DFT results

When an O atom (bonded to 3 In and 1 Ga; 3.01 Å from the defect) at an O vacancy holding two H (charge +2; as one H on metal and a hydroxyl; the missing O was bonded to 3 In and 1 Ga; nearest metals In at 2.1 Å, Ga at 2.1 Å, In at 2.4 Å, In at 2.6 Å and In at 3.3 Å) in amorphous indium gallium oxide with an atomic In:Ga ratio of 2:1 is calculated with HSE06 on r²SCAN geometries (remark: such values missed their lab check; a learned potential made the glass), the C_Q(¹⁷O) is 2.51 MHz.
When Si on S's site in free-standing monolayer 2H-MoS2 is calculated with HSE06 (remark: such sites, shapes and spins missed their lab check), the μ_spin, net, at charge +2 is 0.0 μB, the nearest-neighbor distance of the Si atom (to S) in the +2 charge state is 2.36 Å, the Bader charge of the Si atom in charge state +2 is 0.85 e, the μ_spin, net, at charge +1 is 1 μB, the nearest-neighbor distance of the Si atom (to S) in the +1 charge state is 2.49 Å and the Bader charge of the Si atom in charge state +1 is 0.53 e.
When an H atom (neighbours Ga at 1.60 Å (which has 3 O), In at 2.26 Å (4 O); nearest O at 2.54 and 2.56 Å; H at 1.98 Å) at an O vacancy holding two H (charge +2; as one H on metal and a hydroxyl; the missing O was bonded to 2 In and 1 Ga; nearest metals Ga at 1.8 Å, In at 2.2 Å, In at 2.4 Å, Ga at 3.4 Å and Zn at 3.5 Å) in amorphous indium gallium zinc oxide with an atomic ratio of In:Ga:Zn = 3:1:2 is calculated with LAK on r²SCAN geometries (remark: such values missed their lab check, which had only other elements; a learned potential made the glass), the ²H quadrupole coupling C_Q (eQV_zz/h) is 0.072 MHz and the asymmetry ηQ of the quadrupole coupling tensor is 0.19.
When the reaction Ni(CH3CH(CH2)CH3)Cl* + H* → NiCl* + CH3CH(CH3)CH3* on Al/Ni-terminated NiAl(110) is calculated with harmonic transition-state theory on r²SCAN+rVV10//rev-vdW-DF2 (remark: the same calculation in rev-vdW-DF2 missed its lab check on barriers), the log10 k_fwd (s⁻¹ per site, unit coverages) at 200 °C is 7.8, the log10 k_fwd (s⁻¹ per site, unit coverages) at 300 °C is 8.7, the log10 k_fwd (s⁻¹ per site, unit coverages) at 400 °C is 9.4 and the log10 kb (s⁻¹ per site, unit coverages) at 300 °C is 8.6.
We ran ωB97M-V//ωB97X-D3(BJ) on gaseous In(NMe2)2 (name: bis(dimethylamido)indium) (remark: a ground state's spin is unsure; spin-contaminated) and found that its positive-ion energy change on relaxing from the neutral's geometry is -0.78 eV.
When the surface reaction AlCl3(ads) + ScI3(ads) → AlCl3I(ads) + ScI2(ads) on Al/Sc-terminated Al3Sc(111) is calculated with harmonic transition-state theory on RPBE//rev-vdW-DF2 (remark: only an estimate, as no saddle converged; further bonds break past the saddle), the log10 k_fwd (s⁻¹ per site, unit coverages) at 200 °C is -0.1, the log10 k_fwd (s⁻¹ per site, unit coverages) at 300 °C is 2.0, the log10 k_fwd (s⁻¹ per site, unit coverages) at 400 °C is 3.5 and the log10 kb (s⁻¹ per site, unit coverages) at 300 °C is 12.2.
We ran LAK on r²SCAN geometries on a Ga atom (bonded to 4 O; 3.05 Å from the defect) at interstitial H (charge -1; as H on metal; nearest metals Zn at 1.7 Å, Zn at 1.7 Å, Ga at 2.6 Å, Zn at 2.7 Å and Ga at 3.0 Å) in amorphous indium gallium zinc oxide with an atomic ratio of In:Ga:Zn = 1:3:6 (remark: such values missed their lab check; a learned potential made the glass; usually not the lowest form at this charge) and found that its C_Q (e²qQ/h) of ⁷¹Ga is -22.3 MHz.
We ran r²SCAN+rVV10 on a single Cu adatom on Mo(110), with half a layer of O in threefold hollows (2×1) (remark: this method missed its lab check on metal adatoms) and found that its adatom adsorption energy, E_ads = E(slab+atom) − E(slab) − E(atom) is -3.004 eV.
When the reaction Ru(cymene)* → Ru(cyclo[C(C(CH3)2)CHCHC(CH3)CHCH])* + H* on Ru(10-11) (cymene: p-cymene) is calculated with rev-vdW-DF2 (remark: this method puts whole depositions too far uphill), the ΔE_rxn (species adsorbed separately) is -0.70 eV.
When the reaction NH3(g) → NH2* + H* (dissociative adsorption) at the two atoms of one dimer (bare Ge and bare Ge) on clean germanium (001) surface with a 2×1 reconstruction (2.56 nm² surface cell) is calculated with RPBE//r²SCAN+rVV10 (remark: r2SCAN+rVV10 missed its lab check on barriers), the activation barrier from the adsorbed state is 1.40 eV, the transition state energy with respect to the isolated reactants is 0.77 eV and the reverse activation energy is 1.08 eV.
When the gas-phase dissociative ionization e⁻ + FeOF → FeO⁺ + F + 2 e⁻ is calculated with r²SCAN-D4//ωB97X-D3(BJ) (remark: not checked against measurements; a ground state's spin is unsure), the thermochemical reaction threshold ΔE(0 K) is 13.71 eV.
We ran ωB97X-D3(BJ) on the gas-phase silylation MoH2Cp2 + SiH2Cl2 → MoH(SiHCl2)Cp2 + H2 and found that its length of the new molybdenum–silicon bond in the first reaction product is 2.44 Å, its Mo–Si Mayer bond order in the first product (new bond) is 0.91, its charge on Mo in the first product from Hirshfeld population analysis is 0.32 e, its length of the new H-H bond in the second product is 0.76 Å and its Mayer bond order of the new H-H bond in the second product is 1.00.
When gaseous ZnPh2 is calculated with PBE0-D3(BJ), the interatomic distance between the central zinc atom and the carbon atom of the ligand is 1.916 Å, the q(Zn) of the central atom, IAO is 1.19 e and the Bader charge of the central Zn atom is 0.85 e.
When the reaction Hf(NMe2)4 → C8H23HfN4* + H* (by C-H scission; Hf(NMe2)4 = tetrakis(dimethylamido)hafnium) at a full inhibitor layer of iodoethane (bound by EtI → C2H4* + I* + ½ H2; 2.7 per nm²), less one molecule per cell, on bare W(110) slab (1.48 nm² supercell) is calculated with r²SCAN+rVV10 (remark: not checked against measurements; the inhibitors move aside, over an unknown barrier; the reference layer relaxed to a lower form), the TS energy relative to separated reactants is -0.31 eV, the Ea from the adsorbed state is 0.75 eV, the transition-state destabilization by the inhibitor (positive if raised), inhibited minus uninhibited surface at their respective best sites is 3.31 eV and the reaction energy to the adsorbed products, relative to the separated reactants is -1.81 eV.
When a Zn atom (neighbours O at 1.94, 1.94 and 1.98 Å; nearest metal Zn at 2.93 Å; 1.85 Å from the defect) with the most spin in its sphere at an O vacancy (charge +1; the missing O was bonded to 1 In and 3 Zn; nearest metals Zn at 1.9 Å, Zn at 2.0 Å, Zn at 2.4 Å, In at 2.6 Å and Zn at 3.1 Å) in amorphous In-Zn oxide (In:Zn = 1:3) is calculated with HSE06 on r²SCAN geometries (remark: not checked against measurements; a learned potential made the glass; it may ionize in a larger cell; the isotropic part lacks core polarization; this form is never the stable one in HSE06), the isotropic ⁶⁷Zn hyperfine coupling constant is 172 MHz, the ⁶⁷Zn hyperfine tensor eigenvalue closest to zero is 164 MHz, the principal value of A(⁶⁷Zn) with the second-largest magnitude is 166 MHz and the ⁶⁷Zn hyperfine principal value (largest in magnitude) is 184 MHz.
We ran PBEsol (partly with r²SCAN force constants) + T-matrix and Boltzmann transport on a H atom occupying a N lattice site in wurtzite aluminium nitride (charge state -1, 1 unpaired electron, off-center H, resembling a vacancy-interstitial pair, phonon-carrier scattering neglected, defect concentration 1×10²⁰ cm⁻³, directionally averaged) (remark: the same calculation in r2SCAN missed its lab check on dopants that give free carriers; the defect's scattering is probably a little low; leaves out scattering by the defect's spin or reorientation; the change in the bonds probably reaches beyond the atoms calculated; from a small supercell, whose images affect the defect strongly) and found that its suppression of the phonon thermal conductivity at 300 K is 67 % and its thermal resistivity increment ΔW (300 K) is 6.5 m K/kW.
When the gas-phase reaction As(NEt2)3 + H2O → As(NEt2)2(OH) + HNEt2 is calculated with r²SCAN-D4//PBE0-D3(BJ) (remark: not checked against measurements), the enthalpy change of the reaction at 298 K is -30.0 kJ mol⁻¹.
We ran r2SCAN on a Ga atom (bonded to 5 O; to 6 O without the defect; 3.66 Å from the defect) at an O vacancy holding one H (charge +1; as H on metal; the missing O was bonded to 1 In and 2 Ga; nearest metals Ga at 2.1 Å, Ga at 2.4 Å, In at 2.7 Å, Zn at 3.2 Å and Zn at 3.2 Å) in amorphous In-Ga-Zn oxide (In:Ga:Zn = 2:1:2) (remark: not checked against measurements; a learned potential made the glass; without the cell's charged background, about 0.2 eV higher per unit of positive charge; with the core hole its sign may differ) and found that its initial-state contribution to the Ga 1s binding energy shift from the average over Ga atoms in the defect-free film is 0.10 eV and its initial-state ΔBE(Ga 1s) vs. the same atom without the defect is 0.17 eV.
We ran HSE06 (relaxed in HSE06) + transition-state theory with r²SCAN prefactors on an O vacancy in amorphous In-Zn oxide (In:Zn = 1:2) (156-atom sample no. 5) (remark: a learned potential made the glass; not checked against measurements; the highest saddle's energy is only estimated) and found that its trap-limited defect diffusivity at 100 °C as log10(D in cm²/s), EF at the CBM, trapping in charge state 0 is -15.5, its trap-limited defect diffusivity at 200 °C as log10(D in cm²/s), EF at the CBM, trapping in charge state 0 is -12.6, its trap-limited defect diffusivity at 300 °C as log10(D in cm²/s), EF at the CBM, trapping in charge state 0 is -10.6 and its trap-limited defect diffusivity at 400 °C as log10(D in cm²/s), EF at the CBM, trapping in charge state 0 is -9.3.
We ran r²SCAN-D4//ωB97X-D3(BJ) on gaseous RhMe (name: methylrhodium) (remark: the singlet is spin-contaminated, so the true gap may differ much; a ground state's spin is unsure) and found that its singlet–triplet electronic energy gap (ES − ET) is 0.26 eV.
When the reaction [C4H11O3Si]* + Ru(tmm)(CO)3 → [C4H11O3Si]Ru(tmm)(CO)2* + CO (Ru(tmm)(CO)3 = tricarbonyl(trimethylenemethane)ruthenium) at a full inhibitor layer of butyltrihydroxysilane (bound by Si(nBu)(OH)3 → SiC4H11O3* + H*; 2.8 per nm²) on methylated amorphous SiO2 (a model of SiOCH), with 2.8 Si-CH3 and 1.4 OH per nm² (1.45 nm² cell, gas at 10 Pa) is calculated with transition-state theory on r²SCAN+rVV10 (remark: not checked against measurements; one patch of a glass that a learned potential made; the slab may have a lower form; with estimated vibrations), the Arrhenius activation energy for desorption of the gaseous product at 250 °C is 0.11 eV, the log₁₀ of the Arrhenius prefactor for desorption of the gaseous reaction product, in s⁻¹, at 250 °C is 14.0 and the log10 of the desorption rate constant of the gaseous product in s⁻¹ at 250 °C is 13.0.
When a Ru atom occupying a Ba lattice site in tetragonal perovskite barium titanium oxide is calculated with r2SCAN (remark: the perfect host is probably unstable at 0 K), the closest ruthenium–oxygen distance, charge state +1 is 1.91 Å, the off-center displacement of Ru (charge state +1) is 1.03 Å, the closest ruthenium–oxygen distance, charge state 0 is 1.98 Å, the off-center displacement of Ru (charge state 0) is 1.06 Å, the closest ruthenium–oxygen distance, charge state -1 is 2.04 Å and the off-center displacement of Ru (charge state -1) is 1.55 Å.
When tetragonal LaAg2Si2 in No. 139 (geometry optimized at the r²SCAN level) is calculated with HSE06 + Boltzmann transport with a constant mean free path (remark: the same calculation in r2SCAN missed its lab check), the apparent carrier density 1/(e·abs(⟨RH⟩)) at 295 K is 1.62 ×10²² cm⁻³ and the μ_Hall/ℓ (T = 295 K, MFP ℓ in nm) is 1.85 cm² V⁻¹ s⁻¹.
We ran r2SCAN on S substituting for Si at the coincidence interface of B20 CoSi(001) with O-terminated α-quartz SiO2(0001) (substituting for Si 1.2 Å from the interface plane, one solute atom per 1.54 nm², matched at 8:7 surface cells, rotated by 0°, SiO2 strained by 2.9% and 1.8%) (remark: not checked against measurements; an idealized interface, with no sites tried inside the SiO2; the partner has distorted; the host has moments that may be an artifact; the interface was relaxed in a higher electronic state) and found that its segregation energy relative to a substitutional site in bulk CoSi (negative = favorable segregation) is -2.27 eV.